Calculated properties

A vanadium substitutional on aluminum in AlN (aluminium nitride) (charge 0, spin 1, about C3v symmetry, nucleus: V with 4 N at 1.96 to 2.01 Å, part of the defect and with the most spin) was studied in hybrid DFT (HSE06) (remark: transition-metal guests' couplings missed their lab check; the orbital term is left out, and may be large), where its ⁵¹V HFC tensor eigenvalue with the smallest absolute value equals -69.7 MHz, its principal ⁵¹V hyperfine coupling constant of intermediate magnitude equals -106 MHz, its strongest principal component of the vanadium-51 hyperfine coupling equals -106 MHz and its core-polarization contribution to the isotropic ⁵¹V hyperfine coupling constant equals -230 MHz.